According to vdW-DF-C09, TaRh₂ (Cmcm) has a calculated energy band gap of 0.0 eV.
According to r2SCAN meta-GGA, NbRh3Ga2 (P4/mmm) has a formation energy from the elements of -0.7 eV per atom.